First-principles data

When V(Si) in 4H-CSi (4H polytype, charge -1, spin 3/2, on the hexagonal site of Si, about C3v symmetry, nucleus: C with 4 Si at 1.88 to 1.91 Å, 2.96 Å from the atom with the most spin, mean of 3 alike) is calculated with PBEsol on HSE06 geometries, the isotropic HFCC for ¹³C is 4.83 MHz, the anisotropic ¹³C HFC A_aniso (A∥ = A_iso + 2A_aniso) is 1.25 MHz and the local spin population from Voronoi analysis is 0.035 electrons.